Computed values

the reaction SiH3F* → SiH2F* + H* on Si-terminated TaSi2(10-12) by harmonic transition-state theory on RPBE//rev-vdW-DF2 -> 200 °C forward rate constant, log10(k/s⁻¹) 12.8, 300 °C forward rate constant, log10(k/s⁻¹) 12.9, 400 °C forward rate constant, log10(k/s⁻¹) 13.0, common logarithm of the rate constant of the back reaction in s⁻¹ per site, at 300 °C and unit coverages 10.5, log10 of the reactive sticking coefficient at 300 °C -1.4
cleavage of adsorbed TaNI2 into adsorbed TaI2 and one N adatom on the N-terminated (10-11) face of epsilon-TaN by harmonic transition-state theory on r2SCAN+rVV10//rev-vdW-DF2 (remark: the same calculation in rev-vdW-DF2 missed its lab check on barriers) -> 200 °C forward rate constant, log10(k/s⁻¹) -4.6, 300 °C forward rate constant, log10(k/s⁻¹) -1.5, 400 °C forward rate constant, log10(k/s⁻¹) 0.6, common logarithm of the rate constant of the back reaction in s⁻¹ per site, at 300 °C and unit coverages 8.4
elementary step CCCHCCHO* + O* → CCCHCCO* + OH* on Cu(111) by harmonic transition-state theory on rev-vdW-DF2 (remark: this method missed its lab check on barriers) -> log10 of the forward rate constant in site⁻¹ s⁻¹ at 200 °C and unit coverages 2.1, log10 of the forward rate constant in site⁻¹ s⁻¹ at 300 °C and unit coverages 4.2, log10 of the forward rate constant in site⁻¹ s⁻¹ at 400 °C and unit coverages 5.6, common logarithm of the rate constant of the back reaction in s⁻¹ per site, at 300 °C and unit coverages 2.6
elementary step IrCl(CO)* → Ir(CO)* + Cl* at the Al/Ir-terminated (110) surface of IrAl by harmonic transition-state theory on optB88-vdW//rev-vdW-DF2 (remark: the same calculation in rev-vdW-DF2 missed its lab check on barriers) -> 200 °C forward rate constant, log10(k/s⁻¹) 7.4, 300 °C forward rate constant, log10(k/s⁻¹) 8.3, 400 °C forward rate constant, log10(k/s⁻¹) 9.0, common logarithm of the rate constant of the back reaction in s⁻¹ per site, at 300 °C and unit coverages 10.8
reaction CNH* → NH* + C* on Mo/Si-terminated tetragonal MoSi2(110) by harmonic transition-state theory on RPBE//rev-vdW-DF2 -> 200 °C forward rate constant, log10(k/s⁻¹) -0.1, 300 °C forward rate constant, log10(k/s⁻¹) 2.2, 400 °C forward rate constant, log10(k/s⁻¹) 3.9, common logarithm of the rate constant of the back reaction in s⁻¹ per site, at 300 °C and unit coverages -6.2
the reaction TiBr* + H* → Ti* + HBr* on Si-terminated C54-TiSi2(111) by harmonic transition-state theory on RPBE//rev-vdW-DF2 -> log10 of the forward rate constant in site⁻¹ s⁻¹ at 200 °C and unit coverages -8.8, log10 of the forward rate constant in site⁻¹ s⁻¹ at 300 °C and unit coverages -5.0, log10 of the forward rate constant in site⁻¹ s⁻¹ at 400 °C and unit coverages -2.2, common logarithm of the rate constant of the back reaction in s⁻¹ per site, at 300 °C and unit coverages 12.6
the reaction CCCC* → CCC* + C* on Rh(111) by harmonic transition-state theory on RPBE//rev-vdW-DF2 -> 200 °C forward rate constant, log10(k/s⁻¹) -0.3, 300 °C forward rate constant, log10(k/s⁻¹) 2.0, 400 °C forward rate constant, log10(k/s⁻¹) 3.6, common logarithm of the rate constant of the back reaction in s⁻¹ per site, at 300 °C and unit coverages 0.0
reaction Ru(EtCp)* → Ru(cyclo[C(CHCH3)CHCHCHCH])* + H* on Ru(10-11) by harmonic transition-state theory on RPBE//rev-vdW-DF2 -> 200 °C forward rate constant, log10(k/s⁻¹) 5.5, 300 °C forward rate constant, log10(k/s⁻¹) 6.8, 400 °C forward rate constant, log10(k/s⁻¹) 7.7, common logarithm of the rate constant of the back reaction in s⁻¹ per site, at 300 °C and unit coverages 7.4
reaction ScCp3* → Sc(cyclo[CCHCHCHCH])Cp2* + H* on Al/Sc-terminated Al3Sc(111) by harmonic transition-state theory on RPBE//rev-vdW-DF2 (remark: a lower path, on which other bonds change too, may exist) -> 200 °C forward rate constant, log10(k/s⁻¹) 2.7, 300 °C forward rate constant, log10(k/s⁻¹) 4.5, 400 °C forward rate constant, log10(k/s⁻¹) 5.8, log10 of the reactive sticking coefficient at 300 °C -11.6
reaction iPr-amd* → CH3CH(CH3)NC(CH3)NC(CH3)CH3* + H* on Ni-terminated δ-Ni2Si(100) (axes b < a < c), iPr-amd: N,N'-diisopropylacetamidinate by harmonic transition-state theory on rev-vdW-DF2 (remark: this method missed its lab check on barriers) -> 200 °C forward rate constant, log10(k/s⁻¹) 4.9, 300 °C forward rate constant, log10(k/s⁻¹) 6.4, 400 °C forward rate constant, log10(k/s⁻¹) 7.4, common logarithm of the rate constant of the back reaction in s⁻¹ per site, at 300 °C and unit coverages 6.2
reaction Co(tmeda)(CH3)Cl* → Co(tmeda)Cl* + CH3* on Al/Co-terminated CoAl(110), tmeda: tetramethylethylenediamine by harmonic transition-state theory on RPBE//rev-vdW-DF2 (remark: may include the slab's own magnetism) -> 200 °C forward rate constant, log10(k/s⁻¹) 13.0, 300 °C forward rate constant, log10(k/s⁻¹) 13.1, 400 °C forward rate constant, log10(k/s⁻¹) 13.1, common logarithm of the rate constant of the back reaction in s⁻¹ per site, at 300 °C and unit coverages 2.9
elementary step SiCl2F* → SiCl2* + F* on the Si-terminated (011) surface of MnP-type RhSi (axes b < a < c) by harmonic transition-state theory on rev-vdW-DF2 (remark: this method missed its lab check on barriers) -> 200 °C forward rate constant, log10(k/s⁻¹) 9.8, 300 °C forward rate constant, log10(k/s⁻¹) 10.3, 400 °C forward rate constant, log10(k/s⁻¹) 10.6, common logarithm of the rate constant of the back reaction in s⁻¹ per site, at 300 °C and unit coverages 5.7
reaction cyclo[CH2CH2CH2CH2CHCH]* → cyclo[CH2CH2CH2CHCHCH]* + H* on Si-terminated TiSi(210) (axes b < c < a) by harmonic transition-state theory on r2SCAN+rVV10//rev-vdW-DF2 (remark: the same calculation in rev-vdW-DF2 missed its lab check on barriers) -> 200 °C forward rate constant, log10(k/s⁻¹) 5.7, 300 °C forward rate constant, log10(k/s⁻¹) 6.7, 400 °C forward rate constant, log10(k/s⁻¹) 7.5, common logarithm of the rate constant of the back reaction in s⁻¹ per site, at 300 °C and unit coverages 9.0, log10 of the reactive sticking coefficient at 300 °C -2.4
reaction Mo(CH2CHCH2)Cp(CO)2* + H* → MoCp(CO)2* + CH3CHCH2* on Mo(111) by harmonic transition-state theory on optB88-vdW//rev-vdW-DF2 (remark: the same calculation in rev-vdW-DF2 missed its lab check on barriers; the path may rise further; only an estimate, as no saddle converged) -> log10 of the forward rate constant in site⁻¹ s⁻¹ at 200 °C and unit coverages 4.6, log10 of the forward rate constant in site⁻¹ s⁻¹ at 300 °C and unit coverages 6.2, log10 of the forward rate constant in site⁻¹ s⁻¹ at 400 °C and unit coverages 7.4, common logarithm of the rate constant of the back reaction in s⁻¹ per site, at 300 °C and unit coverages -4.5
AlClI* dissociation to AlCl* + I* on the (110) face of the γ phase of TiAl, Al-terminated by harmonic transition-state theory on optB88-vdW//rev-vdW-DF2 (remark: the same calculation in rev-vdW-DF2 missed its lab check on barriers) -> 200 °C forward rate constant, log10(k/s⁻¹) 10.4, 300 °C forward rate constant, log10(k/s⁻¹) 10.8, 400 °C forward rate constant, log10(k/s⁻¹) 11.0, common logarithm of the rate constant of the back reaction in s⁻¹ per site, at 300 °C and unit coverages 11.6
surface reaction NbI5* + SiI3* ⟶ NbI4* + SiI4* on the Si-terminated NbSi2(10-12) slab by harmonic transition-state theory on RPBE//rev-vdW-DF2 (remark: close to its periodic image, so may depend on the cell's size; further bonds break past the saddle) -> log10 of the forward rate constant in site⁻¹ s⁻¹ at 200 °C and unit coverages 3.6, log10 of the forward rate constant in site⁻¹ s⁻¹ at 300 °C and unit coverages 5.2, log10 of the forward rate constant in site⁻¹ s⁻¹ at 400 °C and unit coverages 6.3